crystal; system; theory; remark; first-intermediate (adduct) electronic energy relative to the free reactants [kJ mol⁻¹]
hydrolysis of Si(OSiH3)2Cl–OSiH3 (a cluster mimicking SiO2) at the Si–O bond promoted by H3PO4(aq); 3 additional explicit H₂O, etchant at 1 mol L⁻¹, associative reaction path; ωB97M-V/SMD//B3LYP-D4; "this method missed its lab check; a structure keeps a stray imaginary mode"; -30.0